DFT results

Nb2AsP (space group #7), applied [100]–[010] shear of +1.8%
functional: DFT (r2SCAN)
remark: without LO-TO splitting
ω_max(Γ): 366 cm⁻¹

TlRb2NaF6 (space group #148), -1.5% (0001) biaxial strain
functional: DFT (r2SCAN)
remark: without LO-TO splitting
ω_max(Γ): 497 cm⁻¹

Zn4MgS5 (space group #82)
functional: DFT (r2SCAN)
remark: without LO-TO splitting
ω_max(Γ): 363 cm⁻¹

Na2KPOS3 (space group #8), under an applied pressure of 0.5 GPa
functional: DFT (r2SCAN)
remark: without LO-TO splitting
ω_max(Γ): 1026 cm⁻¹